Computed values

crystal; system; method; remark; C_Q(¹⁷O) [MHz]; quadrupole asymmetry parameter η
low-density a-InGaZnO4 model with ρ = 5.53 g·cm⁻³; "O atom (bonded to 2 In and 1 Zn; 2.02 Å from the defect) at interstitial H (charge +1; as a hydroxyl; nearest metals Zn at 2.4 Å, Zn at 2.4 Å, Zn at 2.4 Å, Ga at 2.4 Å and In at 2.7 Å)"; DFT-r2SCAN; "such values missed their lab check; a learned potential made the glass"; 4.26; 0.37